Calculated properties

amorphous In-Ga-O with In:Ga = 1:2, O atom (bonded to 1 In and 2 Ga; 2.87 Å from the defect) at interstitial H (charge +1; as a hydroxyl; nearest metals Ga at 2.2 Å, Ga at 2.4 Å, Ga at 2.7 Å, Ga at 2.7 Å and Ga at 2.8 Å)
functional: DFT (r2SCAN)
remark: not checked against measurements; a learned potential made the glass; includes a lasting rearrangement of the glass; without the cell's charged background, about 0.2 eV higher per unit of positive charge; with the core hole its sign may differ
initial-state oxygen 1s core-electron binding energy minus its mean value in the film without defects: -0.20 eV
initial-state O 1s core-level shift (CLS) from the same atom's binding energy in the pristine structure: 0.31 eV

2H-WS₂ (space group P63/mmc) with Fe replacing 4.17% of the W atoms (7.7×10²⁰ cm⁻³), bulk layered crystal, neutral periodic doping, lattice not relaxed after doping (undoped r2SCAN+rVV10), site symmetry -6m2, without SOC
functional: LAK on r2SCAN+rVV10 geometries
remark: not checked against measurements; another form is close in energy, and other methods may prefer it; the valence band edge is ill-defined
theoretical lowest majority-spin in-gap impurity band centre, E − E_VBM: 0.32 eV
theoretical low-energy edge of the first majority-channel impurity band in the forbidden gap, referenced to the valence band edge: 0.25 eV
theoretical maximum energy of the lowest majority-spin defect band in the gap above the valence band edge: 0.40 eV
degree of filling of the lowest majority-spin impurity band in the forbidden gap: 0.0 %
Fe site-projected fraction of the lowest majority-channel impurity band in the gap: 7 %
Fe neighbor projection of the lowest majority-spin in-gap impurity band: 14 %

GaN(0001) surface with 75% of the surface Ga sites terminated by OH and 25% by H₂O, band of the O-H stretch of weakly hydrogen-bonded OH bonded to Ga (the lower in wavenumber of 2 such; 5 modes per cell), simulation cell of 1.0 nm²
functional: r2SCAN+rVV10
remark: the slab has an unscreened polarization field; rough for a hydrogen-bonded group
anharmonic wavenumber ν̃_anh (Morse approximation): 3473 cm⁻¹

amorphous In-Zn oxide (In:Zn = 1:2), O atom (bonded to 4 Zn; 3.03 Å from the defect) at two interstitial H from a split H2 (charge 0; as one H on metal and a hydroxyl; the metals nearest to either H are Zn at 1.6 Å, Zn at 2.4 Å, Zn at 2.4 Å, Zn at 2.5 Å and In at 2.6 Å)
functional: DFT (r2SCAN)
remark: not checked against measurements; a learned potential made the glass; with the core hole its sign may differ
initial-state oxygen 1s core-electron binding energy minus its mean value in the film without defects: -0.16 eV
initial-state O 1s core-level shift (CLS) from the same atom's binding energy in the pristine structure: -0.02 eV

α-cristobalite SiO₂(101) (4.9 F/nm²) with 4.9 HF/nm² added, recoil ejection of H from the surface, kick along the outward normal to the H atom and not to its ligands, which has 1 H-F bond to the surface or its ligands and lies 1.16 Å below the highest atom, 1.63 nm² cell at 0 K, one trajectory after a recoil of 7.445 eV, the departing fragment being the kicked atoms with any ligands that hung on them, less any that have broken away
functional: r2SCAN molecular dynamics
m_sph of the departing fragment at t = 28.71 fs: 0.27 μ_B

the aqueous conversion of [Mn(C6H5O7)(H2O)3] (octahedral, quintet, ligand bound by 1 alcohol O and 2 carboxyl O, protonated at carboxyl O) to [Mn(C6H6O7)(OH)(H2O)2] (octahedral, quintet, ligand bound by 1 alcohol OH and 2 carboxyl O, protonated at carboxyl O and coordinated alcohol O), balanced by liquid water; ligand, in any protonation state: citrate
functional: ωB97M-V/SMD//B3LYP-D4 with no outer waters
remark: not checked against measurements
ΔG°(25 °C): -1.4 kJ mol⁻¹

the aqueous conversion of [Ce(H3SiO4)2(H2O)6]⁺ (square antiprismatic, doublet, ligand bound by 2 O, protonated at O ×6) to [Ce(H3SiO4)2(H2O)4]⁺ (octahedral, doublet, ligand bound by 2 O, protonated at O ×6), balanced by liquid water; ligand, in any protonation state: silicate
functional: r2SCAN-D4/SMD//B3LYP-D4 with no outer waters
remark: not checked against measurements; Ce's f orbital was held fixed, which can move it by several kJ/mol
ΔG°(25 °C): 13.7 kJ mol⁻¹

a free-standing (001) film of 6 cation layers cut from monoclinic (P21/c) ZrO2, 2×1 cell, bare, doped with 1 Ge for Zr per 54 Å² cell, dopants in the second cation layer
functional: r2SCAN+rVV10
remark: this method missed its lab check; the doped film is only metastable with the dopants in the middle
E(Ge at site) − E(Ge at mid-film), negative if favorable: -0.259 eV per Ge

hydroxylated m-ZrO₂(-111) surface at a bridging OH coverage of 4.5 nm⁻², band of the Zr-O stretch of O bonded to Hf and Zr (mixed with the antisymmetric Zr-O stretch of O bonded to Hf and three Zr; one mode per cell) at the reacting site before the step O-H* + O-HfCl3* → (O)2HfCl2* + HCl (earlier: HfCl4 binds at O-H and loses Cl as HCl), simulation cell of 1.3 nm²
functional: rev-vdW-DF2
⟨d⟩ of the stretching bonds: 2.018 angstrom

cluster of 5 Zn atoms on a single layer of 1T-SnS₂, non-reacted adsorption configuration
functional: rev-vdW-DF2
remark: the same calculation in r2SCAN+rVV10 missed its lab check; rests on an intact structure that is metastable against reacting with the surface; the flat form isn't level
flat-lying to heaped or upright conversion energy: 0.02 eV

Ge4SeS3 [P-1], interstitial C, an ordered alloy
functional: r2SCAN+rVV10 with HSE06 band edges
remark: a lower state may be missing
lowest stable charge state: -2 e

β-Si₃N₄(0001) with 6.0 NH₂ and 6.0 NH per nm² and a NH₂-for-F exchange density of 4.0 nm⁻², one impact of a neutral 25 eV Ar atom, perpendicular impact, aimed 1.43 Å laterally from a F atom lying 0.2 Å beneath the top and 1.64 Å from a H atom 0.8 Å beneath the top, 0 K slab
functional: r2SCAN molecular dynamics
remark: not checked against measurements; one trajectory, not a mean
final number of broken substrate bonds: 0.00

zinc blende AlN with Be on 4.17% of the cation sites and Ge on 4.17% of the cation sites, stress-free, one quasi-random Al44Be2Ge2N48 cell
functional: r2SCAN+rVV10
effective coordination number (ECN) of Al: 4.0
mean interatomic distance from Al to its bonded neighbors: 1.887 angstrom
effective coordination number (ECN) of Ge: 4.0
mean interatomic distance from Ge to its bonded neighbors: 1.872 angstrom
effective coordination number (ECN) of Be: 3.9
mean interatomic distance from Be to its bonded neighbors: 1.827 angstrom

bare (110) surface of RuAl, ordered monolayer of the alkyne C14H26 (R-C≡CH → RCC* + ½ H2, R = dodecyl)
functional: BEEF-vdW on rev-vdW-DF2 geometries
remark: not checked against measurements; r2SCAN+rVV10's magnetism here may be an artefact; a small difference, which magnifies errors
differential reaction energy per molecule from 3.19 to 3.99 molecules/nm² (negative = favorable): -3.4 eV
differential reaction energy per molecule from 3.99 to 5.32 molecules/nm² (negative = favorable): -0.8 eV

gas-phase decomplexation of pyridine from Co(CO)(NO)(py), py: pyridine
functional: PBE0-D3(BJ)//ωB97X-D3(BJ)
remark: not checked against measurements
bond strength (BDE, 0 K): 1.29 eV

oxygen vacancy close to the interface between amorphous SiO₂ and (010) β-Ga₂O₃, 2.4 Å from interface 1 on the β-Ga₂O₃ side, 4-fold Ga-coordinated site
functional: HISS
remark: one site in one model; shallow levels aren't counted
preferred charge state for Fermi level at VBM (β-Ga₂O₃): 2 e
preferred charge state for Fermi level at CBM (β-Ga₂O₃): 0.00 e

oxygen interstitial close to the amorphous HfO₂/amorphous In₂O₃ interface, in amorphous HfO₂, 2.5 Å away from interface 1, relaxed coordination 2 × Hf + 1 × O in charge state +2 and 3 × Hf in charge state -2
functional: hybrid DFT (HSE06)
remark: one site in one model; a metastable level; the defect moves or rebonds away from this site; this method missed its lab check; includes rebonding
mass-weighted structural difference between the equilibrium geometries in charge states 0 and -1: 17.4 amu^½ Å

interstitial H in amorphous In-Ga-Mg oxide (In:Ga:Mg = 1:1:1)
functional: hybrid DFT (HSE06)
remark: a learned potential made the glass; the activation energy is too high, to judge by measurements on In-Ga-Zn oxides
standard deviation over samples of the barrier to long-range migration out of the deepest site, charge state +1: 0.29 eV

AlN, Ge_Al–Va_Al complex, charge +1, spin 3/2, about Cs symmetry, nucleus: Al with 4 N at 1.87 to 1.90 Å, 4.61 Å from the atom with the most spin
functional: hybrid DFT (HSE06)
²⁷Al nuclear quadrupole coupling constant (NQCC): 4.52 MHz
EFG asymmetry parameter η: 0.03
spin density integrated over the atom's Voronoi cell: -0.002 electrons
s-projected spin magnetization within the atom's PAW sphere: -0.003 electrons
l = 1 component of the spin population in the atom's PAW sphere: -0.006 electrons
d-projected spin magnetization within the atom's PAW sphere: 0.004 electrons

In-Ga-Zn oxide (amorphous, 2:1:2 metal atomic ratio), O atom (bonded to 1 Ga and 2 Zn; 1.93 Å from the defect) at an O vacancy (charge +2; the missing O was bonded to 1 In and 3 Zn; nearest metals Zn at 1.9 Å, Zn at 2.4 Å, Zn at 2.4 Å, In at 2.6 Å and Zn at 3.1 Å)
functional: HSE06 on r2SCAN geometries
remark: such values missed their lab check; a learned potential made the glass
¹⁷O quadrupolar coupling constant C_Q: 4.38 MHz

IrSi [Pnma, #62], Sbᵢ center
functional: PBEsol on r2SCAN geometries
remark: not checked against measurements; it pushes an atom of Si off its site
Sb defect formation energy (reference: elemental bulk Sb): 3.10 eV

the first intermediate in the aqueous cleavage of the Si-H bond of SiH(OH)2-H by OH⁻, 3 further explicit waters, etchant at 1 mol/L, associative path; at this point: adduct
functional: ωB97M-V/SMD//B3LYP-D4
Wiberg bond index of the Si–H bond to the leaving group: 0.73
intrinsic atomic orbital partial charge on the central silicon atom: 1.37 e
intrinsic atomic orbital (IAO) charge of the departing hydrogen: -0.31 e

CoSn [P6/mmm, #191], structure type: CoSn
functional: DFT-PBEsol
a-axis lattice constant: 5.222 angstrom
lattice constant c: 4.167 angstrom
lab value: a = 5.28 Å (hP6)

reaction Rh(EtCp)(chd)* → Rh(cyclo[CH2CHCHCHCHCH])(EtCp)* + H* on Rh(211), chd: 1,3-cyclohexadiene
functional: optB88-vdW//rev-vdW-DF2
remark: the same calculation in rev-vdW-DF2 missed its lab check; an adsorbate's ring lies on the surface, and has nearly left its metal; further bonds break past the saddle
Ea from the adsorbed reactant: 0.63 eV

clean Ir(111), surface Ir atom (bonded to 9 Ir, and to Cl and Si of the adsorbate; 0.1 Å above the adsorbate-free surface's top heavy atom) beside intact adsorbed SiCl2, coverage 0.98 × 10¹⁴ cm⁻²
functional: r2SCAN+rVV10
remark: at best metastable, as a reacted form is lower
shortest Ir–Ir bond: 2.69 angstrom
maximum bond distance r_max(Ir–Ir): 2.81 angstrom
surface–adsorbate Ir–Cl bond length: 2.55 angstrom
surface–adsorbate Ir–Si bond length: 2.89 angstrom

gas-phase dissociative ionization e⁻ + Zr(NHtBu)(OMe)3 → Zr(OMe)3 + NHtBu⁺ (rearranged) + 2 e⁻
functional: B2GP-PLYP-D3(BJ)//ωB97X-D3(BJ)
remark: not checked against measurements
thermodynamic threshold (T = 0 K): 9.00 eV

cubic diamond (C), Mg_C–O_C complex, charge -1, spin 1/2, about Cs symmetry, nucleus: C with 4 C at 1.50 to 1.56 Å, 1.5 Å from the atom with the most spin
functional: r2SCAN on HSE06 geometries
spin density integrated over the atom's Voronoi cell: -0.011 electrons

one additional F atom incorporated in an amorphous TaC matrix, averaged over cells, excluding ZPE
functional: PBEsol on rescaled r2SCAN geometries
remark: not checked against measurements; a site's energy may be too low, if the glass itself settled; a most stable site has a host atom moved to another place, and a lower one may have been missed; an unconverged hop may be higher; leaves out a cell with no converged saddle; for H in metallic glasses such barriers are mostly above the measured ones; a learned potential made the glass
activation energy for diffusion Qd: 3.38 eV

Ti [P63/mmc], interstitial P, most stable site, P next to 6 Ti
functional: DFT (r2SCAN)
nearest P–Ti separation: 2.32 angstrom
separation of the phosphorus atom from the closest ideal P-neighboring titanium lattice site: 2.05 angstrom

cubic CaF₂, Kᵢ center, at the lowest point of the migration energy curve
functional: DFT (r2SCAN)
remark: not checked against measurements
defect relaxation volume in charge state +1 at EF = E_VBM: 20.6 Å^3
Ω_rel for q = +1 with EF at the conduction-band minimum: 31.4 Å^3

the gas-phase protolysis SiBr3Cl + HCl → SiBr2Cl2 + HBr
functional: transition-state theory with Eckart tunneling on CCSD(T)//ωB97X-D3(BJ)
remark: the same calculation in ωB97M-V missed its lab check on rates; its basis overbinds saddles with such heavy atoms, so the barrier is probably too low
log₁₀ of the rate coefficient in cm³ molecule⁻¹ s⁻¹ at 100 °C in the high-pressure limit: -37.8
log₁₀ of the rate coefficient in cm³ molecule⁻¹ s⁻¹ at 200 °C in the high-pressure limit: -32.6
log₁₀ of the rate coefficient in cm³ molecule⁻¹ s⁻¹ at 300 °C in the high-pressure limit: -29.2
log₁₀ of the rate coefficient in cm³ molecule⁻¹ s⁻¹ at 400 °C in the high-pressure limit: -26.7

amorphous In-Ga-Zn oxide (In:Ga:Zn = 2:1:3), In atom (with a share of the trapped electrons; neighbours O at 2.23, 2.25, 2.32 and 2.40 Å; nearest metal Zn at 2.98 Å; 1.75 Å from the defect) at an O vacancy holding one H (charge -1; as H on metal; the missing O was bonded to 2 In and 2 Zn; nearest metals Zn at 1.5 Å, In at 1.7 Å, Zn at 2.1 Å, In at 2.5 Å and In at 3.5 Å)
functional: LAK on r2SCAN geometries
remark: such values missed their lab check, which had only other elements; a learned potential made the glass; it may ionize in a larger cell; metals trap two of the electrons, and in HSE06 such forms are almost never as stable as charge +1
QCC C_Q for In-115: -200 MHz
EFG asymmetry parameter η: 0.22